First-principles data

Crystal	Space group	Method	Cell volume per atom [Å³/atom]
GeY$_2$S$_4$	No. 119	MACE-MPA-0 (machine-learned potential)	23.9